## YScAlN3 (P3m1, No. 156), neutral Sc vacancy (V_{Sc}) (site 1 of 2), 48-atom cell, μi = μi(pure element)
SevenNet-l3i5 (machine-learned potential) results
energy of formation: 7.72 eV

## MgY3Pd2CuAl2 (Amm2, No. 38), neutral Mg-on-Al antisite (Mg_{Al}), 36-atom cell, μi = μi(pure element)
PET-OMat-S (machine-learned potential) results
energy of formation: 0.61 eV

## ZrPd3 (I4/mmm), neutral Pd-on-Zr antisite, 32-atom cell, Zr-rich
PBEsol results
energy of formation: 3.73 eV

## CsScHgF6 (P312, No. 149), neutral O at an interstitial site (O_{i}), 27-atom cell, μi = μi(pure element)
r2SCAN+D3(BJ)-ATM results
energy of formation: 2.22 eV